{"formula": "platinum(II) iodide (PtI2)", "sg": "P4_12_12, #92", "xc": "r²SCAN+rVV10", "V/N [A^3/atom]": 32.0}
{"formula": "AlMoNa2O4", "sg": "C2/m, #12", "xc": "r²SCAN+U", "V/N [A^3/atom]": 10.3}